First-principles data

Nb₅Ga₂Sb in I4/mcm, (100) surface plane / r²SCAN / surface energy: 2.29 J/m^2
Ag₈Bi₇OsF₃₂ in C2/m / r2SCAN0 / mean atomic volume: 14.9 Å³/atom
Sc₆IrO₁₂ in R3̄, (0001) surface plane / r²SCAN / surface energy: 0.92 J/m^2
CaHfSb2 in R-3m, (10-17) surface / r²SCAN / workfunction: 3.54 eV
TlTaO₄ in P2/c / r²SCAN / shear modulus: 54 GPa / E-modulus: 145 GPa
LuSiB in P6̄m2, (112̄2) surface plane / PBEsol / surface energy: 1.76 J/m^2
AgCuCdSnSe₄ in I4̄ / r²SCAN / enthalpy of formation: -0.42 eV per atom
NaSnO(AsO4) in C2/c / HSE06 / mean atomic volume: 12.9 Å³/atom
CsTaS3 in P63mc / r²SCAN / crystallographic density D_x: 4.73 g cm⁻³ / decomposition energy (negative if stable): 23 meV/atom / E_coh per atom: 4.86 eV per atom
η-carbide W₄Co₂C, (311) surface plane / r²SCAN / surface energy: 3.35 J/m^2
CsGaSe₃ in P2₁/c / PBEsol / shear modulus: 6 GPa / E-modulus: 14 GPa
NaBa₄B₁₀O₁₈ClF₂ in P2₁/c, (011) surface plane / r²SCAN / surface energy: 0.69 J/m^2
AgInTeSe in I2₁2₁2₁ / HSE06+D3 / computed VBM–CBM gap: 1.04 eV
SmMn₆Ge₆ in P6/mmm / r²SCAN (remark: 4f levels left out) / computed VBM–CBM gap: 0.00 eV
MoGe₂ in Pnma, single silver impurity atom / PBEsol / ΔH_sol(Ag): 2.01 eV / ΔH_sol(Ag) at saturation: 2.01 eV / change in supercell volume due to one Ag atom: 7.1 Å^3
BiTeSe₃ in P2₁/m / r2SCAN+rVV10 / crystallographic density D_x: 6.12 g cm⁻³ / decomposition energy (negative if stable): 127 meV/atom / E_coh per atom: 2.73 eV per atom / DOS at the Fermi level: 0.30 per eV per atom
Ba₂PrGaS₅ in Fmmm, (011) surface plane / r²SCAN / surface energy: 0.51 J/m^2
InAl3P4 in P-43m / r2SCANh / enthalpy of formation: -0.67 eV per atom
La₂O₂Te in I4/mmm / HSE06 / computed VBM–CBM gap: 2.77 eV
CoPdSb₂ in P3̄m1 / r²SCAN / net magnetic moment μ: 0.00 μB/atom
PrIrSb in Pnma / r²SCAN / crystallographic density D_x: 11.02 g cm⁻³ / decomposition energy (negative if stable): 15 meV/atom / DOS at the Fermi level: 0.48 per eV per atom
AgGe₂As₃ in Cc, (010) surface plane / r²SCAN (remark: perhaps lowered by a distortion) / surface energy: 0.57 J/m^2
CoIr in Pmma, (100) surface / r²SCAN / workfunction: 5.09 eV
Ag16Cd7TcSi8O32 in P1 / HSEsol / computed smallest direct band-gap energy E_g,dir: 1.20 eV / crystallographic density D_x: 6.62 g cm⁻³ / decomposition energy (negative if stable): 120 meV/atom
Sc₂Pt₃Si₅ in Cmc2₁ / r²SCAN / K_0: 156 GPa
YScAl in Cmcm, (011) surface / r2SCAN+rVV10 / surface energy: 1.53 J/m^2
beta-Ba₂TiO₄, lithium in an interstitial position / r2SCAN, against HSE06's band edges / depth of the donor charge transition level from the CBM: 1.23 eV / depth of the defect's deepest level from the nearer band edge: 1.23 eV
CuMgInTe3 in I-42d / HSE06 / computed VBM–CBM gap: 1.45 eV
TiCu₃ in Pm3̄m / r2SCAN+rVV10 / net magnetic moment μ: 0.39 μB/atom
MnB₂O₄ in P2₁/c / r2SCAN+U / energy cost of the most favourable interchange of two atoms of different species: 3.98 eV
Fe10AlB3 in Fm-3m, (311) surface / r²SCAN / surface energy: 2.51 J/m^2
CeAuZn in Pnma / r²SCAN / crystallographic density D_x: 10.15 g cm⁻³ / decomposition energy (negative if stable): -31 meV/atom / E_coh per atom: 3.64 eV per atom / DOS at the Fermi level: 0.58 per eV per atom